We ran PBEsol on Mo substituting for Hf in D023 HfAl3 (I4/mmm) (1 in 10) and found that its density of states within about 0.4 eV of the Fermi level is 0.320 states/eV per atom. We ran PBE+D3(BJ) on a Nb_Ir center in iridium ditelluride (IrTe2) (P-3m1, #164) (25% Nb substitution) and found that its density of states within about 0.4 eV of the Fermi level is 0.368 states/eV per atom. We ran PBEsol on ordered Hf0.4Zr0.6N (C2/m, #12) and found that its density of states within about 0.4 eV of the Fermi level is 0.320 states/eV per atom. When Nb2SnWS4Se4 (Pmm2, #25) is calculated with PBE+D3(BJ), the density of states within about 0.4 eV of the Fermi level is 0.452 states/eV per atom.